Within r2SCAN+rVV10, Sc2 Se4 Sr1 [Cmcm] is found to have a magnitude of the Sc quadrupole coupling constant of 13.4 MHz and a highest nuclear quadrupole resonance frequency of scandium of 2.85 MHz.